First-principles data

PBEsol predicts that hexagonal Ni2SbTe2 (P63/mmc) has an average DOS within approximately ±0.4 eV of the Fermi level of 0.558 states/eV per atom.
PBEsol gives a Vac_Nb^0 center (site 1 of 2) in orthorhombic HfNb3N4 (Imm2) (32-atom supercell) an average DOS within approximately ±0.4 eV of the Fermi level of 0.279 states/eV per atom.
r2SCAN predicts that LiInW2O6 (Fm-3m) has an average DOS within approximately ±0.4 eV of the Fermi level of 0.236 states/eV per atom and a largest normal-mode wavenumber at the simulation cell's Brillouin-zone center of 819.4 cm⁻¹.
PBEsol predicts that a Vac_N^0 center in B1 InN (32-atom supercell) has an average DOS within approximately ±0.4 eV of the Fermi level of 0.089 states/eV per atom.
RPBE gives a Vac_Si^0 center (site 3 of 4) in monoclinic PtPd2NiSi4 (Pm) (32-atom supercell) an average DOS within approximately ±0.4 eV of the Fermi level of 0.284 states/eV per atom.
LDA predicts that Al substituting for Fe in FeCo2Ni (P4/mmm) (25% Al) has an average DOS within approximately ±0.4 eV of the Fermi level of 1.186 states/eV per atom, a spin polarization near EF of -26.58 %, a net spin magnetization integrated over the cell of 19.82 Bohr magnetons and a max. atomic spin moment ms of 2.381 Bohr magnetons.
PBEsol predicts that rhombohedral Cu2SeBr (R3m) has an average DOS within approximately ±0.4 eV of the Fermi level of 0.516 states/eV per atom.
LDA predicts that a Vac_Ba^0 center in tetragonal BaAl4 (I4/mmm) (25-atom simulation cell, +1.5% equibiaxial strain parallel to (001)) has an average DOS within approximately ±0.4 eV of the Fermi level of 0.323 states/eV per atom.
r2SCAN gives a Nb_V^0 center in orthorhombic Nb2V2CN3 (Imm2) (32-atom supercell) (remark: doubtful) an average DOS within approximately ±0.4 eV of the Fermi level of 0.408 states/eV per atom.
PBEsol gives triclinic HfTaW2O8 (P-1) an average DOS within approximately ±0.4 eV of the Fermi level of 0.458 states/eV per atom.
PBEsol predicts that a N_C center (site 1 of 2) in rhombohedral Zr5Al2C3 (R-3m) (1 out of 9) (remark: doubtful: it relaxed to a cell whose proportions differ from the given one's by over 8%) has an average DOS within approximately ±0.4 eV of the Fermi level of 0.334 states/eV per atom.
WC predicts that a H_i^0 center in tetragonal ScN (I4/mmm) (32-atom simulation cell, +1.6% equibiaxial strain parallel to (001)) has an average DOS within approximately ±0.4 eV of the Fermi level of 0.070 states/eV per atom.
PBE gives a Vac_Ag^0 center in cubic Ti6AgAu (Fm-3m) (32-atom supercell) an average DOS within approximately ±0.4 eV of the Fermi level of 1.653 states/eV per atom.
revTPSS predicts that a Vac_C^0 center (next to 6 W) in hexagonal TaW2C3 (P-6m2) (24-atom supercell) has an average DOS within approximately ±0.4 eV of the Fermi level of 0.353 states/eV per atom.
r2SCAN gives a Li_Pd center in L10 PdAu (1 out of 16) (remark: doubtful) an average DOS within approximately ±0.4 eV of the Fermi level of 0.561 states/eV per atom.
PBEsol gives Zr substituting for Ti in TiNbC2 (R-3m) (1 in 7) an average DOS within approximately ±0.4 eV of the Fermi level of 0.312 states/eV per atom.
WC predicts that an Al_Si center (next to 4 Si) in tetragonal Si3C (P-4m2) (8.33% Al-doped) has an average DOS within approximately ±0.4 eV of the Fermi level of 0.202 states/eV per atom.
r2SCAN gives ZrMn2 Laves phase an average DOS within approximately ±0.4 eV of the Fermi level of 0.867 states/eV per atom, a spin polarization near EF of 16.37 % and a max. atomic spin moment ms of 2.212 Bohr magnetons.
PBEsol gives ZnMn2S4 (Fd-3m) an average DOS within approximately ±0.4 eV of the Fermi level of 0.603 states/eV per atom, a spin polarization near EF of -69.05 % and a max. atomic spin moment ms of 2.030 Bohr magnetons.
PBE gives trigonal GeSiCSn (P3m1) an average DOS within approximately ±0.4 eV of the Fermi level of 0.160 states/eV per atom.
PBE gives Ti6C5N (C2/m) an average DOS within approximately ±0.4 eV of the Fermi level of 0.190 states/eV per atom.
PBE gives Ni substituting for Co in CsCl-type CoSi (Pm-3m) (1 in 16) (remark: doubtful: the average over energy may be far from the value at the Fermi level itself, and can even change the other way) an average DOS within approximately ±0.4 eV of the Fermi level of 0.628 states/eV per atom and a spin polarization near EF of -34.89 %.
r2SCAN+rVV10 gives an Al_Pb center in orthorhombic Pb2GeSi5 (Cmm2) (25% Al-doped) an average DOS within approximately ±0.4 eV of the Fermi level of 0.186 states/eV per atom.
PBEsol gives Au substituting for Li in LiMg2Pt (R-3m) (under +2% of biaxial strain in the (111) plane, 1 in 8) an average DOS within approximately ±0.4 eV of the Fermi level of 0.346 states/eV per atom.
PW91 predicts that a Vac_S^0 center in Nb2SC MAX phase (32-atom supercell) has an average DOS within approximately ±0.4 eV of the Fermi level of 0.453 states/eV per atom.
PBEsol predicts that Au substituting for Li in Li2Sn5 (P4/mbm) (1 in 8) (remark: doubtful) has an average DOS within approximately ±0.4 eV of the Fermi level of 0.360 states/eV per atom.
LDA gives NiZnAs2Te2 (Pmn21) an average DOS within approximately ±0.4 eV of the Fermi level of 0.260 states/eV per atom.
PBEsol predicts that a Ga_Sn center in orthorhombic Ag3Zn3CdSn (Pmm2) (1 out of 4) has an average DOS within approximately ±0.4 eV of the Fermi level of 0.287 states/eV per atom.
PBE predicts that a neutral C vacancy (next to 1 Al and 3 V) in AlVC2 (P3m1) (32-atom cell) has an average DOS within approximately ±0.4 eV of the Fermi level of 0.280 states/eV per atom.
PBE predicts that MoN (P63/mmc) has an average DOS within approximately ±0.4 eV of the Fermi level of 0.428 states/eV per atom.
r2SCAN gives a Ta_Ti center in 1T-TiSe2 ((0001)-oriented, in-plane biaxial strain of -3.6%, 1 of 9 sites doped) an average DOS within approximately ±0.4 eV of the Fermi level of 0.320 states/eV per atom.
GFN1-xTB (tight binding) predicts that a S_Mo^0 center in trigonal NbMoS2Se2 (P3m1) (24-atom supercell) (remark: doubtful: it relaxed to a cell whose proportions differ from the given one's by over 8%) has an average DOS within approximately ±0.4 eV of the Fermi level of 0.734 states/eV per atom.